Computed values

1. Ta4NbV3Fe4 (P2/m): DFT-PBEsol (remark: without LO-TO splitting) highest zone-center phonon frequency 388 cm-1
2. CaCu2SiSe3Te (Amm2), Cm order with 41% unlike pairs: DFT-r2SCAN (remark: doubtful: it includes the strain energy of another functional's geometry) energy relative to the Cm order with 54% unlike pairs 4.577 meV/atom
3. GeAs2Te4 (R-3m): DFT (LDA) (remark: doubtful: the gap is so narrow that the bands may be crossed or inverted) calculated smallest direct gap 0.225 eV
4. W2Re2S5Te3 (P3m1), +2% biaxial strain in the (0001) plane: r2SCAN+D3(BJ) volume 20.5 Å³/atom
5. ZrNbSi2 (P-6m2), at 5 GPa: DFT-HSE06 calculated band gap 0.00 eV
6. Ge2H12B2N2 (P21/c), at 3 GPa: DFT (LDA) mean electron effective mass 0.56 m_e
7. C5H3BrN2O2 (P1), at 4 GPa: optB88-vdW mean electron effective mass 1.87 m_e
8. LaAg2Cd2 (I4/mmm): SG4 density of states within about 0.2 eV of the Fermi level 0.698 states/eV per atom